Calculated properties

CuAgAl₂ in Cmcm / r²SCAN / ratio of absorption cross-section to particle volume for a small sphere suspended in water at wavelengths of 400 to 700 nm: 7.6 μm²/μm³ / ratio of absorption cross-section to particle volume for a small sphere suspended in water at wavelengths of 700 to 1350 nm: 2.6 μm²/μm³
CaThBr₆ in Pmma / r²SCAN + SOC / energy separation of the spin-split valence bands: 0.00 meV / VB spin-splitting coefficient α: 0.00 eV Å / spin-orbit-induced spin splitting in the conduction band: 0.00 meV / k-linear conduction-band spin-splitting coefficient: 0.00 eV Å
CaLaPt₂P₂ in P-3m1 / r²SCAN / λ_dip (reflectance): 440 nm / R at the reflectance dip: 30 %
Sr₂Rh₃Ir₂B₄ in Fmmm / r²SCAN / second-order elastic constant C11: 374 GPa / second-order elastic constant C12: 87.9 GPa / second-order elastic constant C13: 95.8 GPa / second-order elastic constant C22: 243 GPa / second-order elastic constant C23: 115 GPa / second-order elastic constant C33: 367 GPa